DFT results

HSE06 gives HfAlSi (Fdd2) a minimum optical phonon frequency ω_min at the Γ point (imaginary modes negative) of 84.32 cm^-1. PBEsol predicts that BaMg2P2 (No. 139) has a minimum optical phonon frequency ω_min at the Γ point (imaginary modes negative) of 60.22 cm^-1, an orientation-averaged phonon thermal conductivity at 300 K of 3.432 W m-1 K-1, a κ_L perpendicular to c at 300 K of 4.306 W m-1 K-1, a c-axis lattice thermal conductivity at 300 K of 1.684 W m-1 K-1 and a lattice thermal conductivity (κ_xx + κ_yy + κ_zz)/3 at 300 K with one isotope per element of 3.525 W m-1 K-1. PET-OMat-S (machine-learned potential) gives ZrTa2C (No. 65) (+2% isotropic strain within the (001) plane) a minimum optical phonon frequency ω_min at the Γ point (imaginary modes negative) of 120.9 cm^-1. PET-MAD-S 1.6 (machine-learned potential) predicts that B2 PdAl (No. 221) (+2.4% equibiaxial strain in (001), other strain components zero) has a minimum optical phonon frequency ω_min at the Γ point (imaginary modes negative) of 208.2 cm^-1. PBEsol predicts that Pd7Cd (No. 225) has a minimum optical phonon frequency ω_min at the Γ point (imaginary modes negative) of 97.36 cm^-1. PBEsol gives ScBiO4 (No. 13) a minimum optical phonon frequency ω_min at the Γ point (imaginary modes negative) of 111.4 cm^-1. MACE-MPA-0 (machine-learned potential) gives Sn2Cd2SSe3 (R3m) a minimum optical phonon frequency ω_min at the Γ point (imaginary modes negative) of 29.33 cm^-1. PBEsol gives PdZnF6 (R-3) a minimum optical phonon frequency ω_min at the Γ point (imaginary modes negative) of 132.2 cm^-1, an orientation-averaged phonon thermal conductivity at 300 K of 6.056 W m-1 K-1, a κ_L perpendicular to c at 300 K of 5.251 W m-1 K-1, a c-axis lattice thermal conductivity at 300 K of 7.666 W m-1 K-1 and a lattice thermal conductivity (κ_xx + κ_yy + κ_zz)/3 at 300 K with one isotope per element of 6.090 W m-1 K-1. r2SCAN gives Cd2HfO4 (No. 12) a minimum optical phonon frequency ω_min at the Γ point (imaginary modes negative) of 55.88 cm^-1, an average high-frequency dielectric constant of 4.578 and a static refractive index n(0) averaged over directions of 2.140. PBEsol predicts that Y2Fe2CSi2 (No. 12) (pressurized to 3 GPa) has a minimum optical phonon frequency ω_min at the Γ point (imaginary modes negative) of 152.9 cm^-1. rVV10 predicts that GeSc4STe6 (No. 164) has a minimum optical phonon frequency ω_min at the Γ point (imaginary modes negative) of 17.73 cm^-1. r2SCAN+D3(BJ) predicts that Pt3Se4Te2 (No. 156) (pressurized to 2 GPa) has a minimum optical phonon frequency ω_min at the Γ point (imaginary modes negative) of 36.87 cm^-1. PET-OMat-S (machine-learned potential) gives Ti4AsInN2 (P-6m2) a minimum optical phonon frequency ω_min at the Γ point (imaginary modes negative) of 78.26 cm^-1. CHGNet 0.3.0 (machine-learned potential) gives LiRuF6 (No. 149) (+3% isotropic strain within the (11-20) plane) a minimum optical phonon frequency ω_min at the Γ point (imaginary modes negative) of 77.90 cm^-1. r2SCAN gives IrAg2Cu3 (No. 10) a minimum optical phonon frequency ω_min at the Γ point (imaginary modes negative) of 57.45 cm^-1. r2SCAN predicts that CsBaSb (No. 129) has a minimum optical phonon frequency ω_min at the Γ point (imaginary modes negative) of 22.26 cm^-1.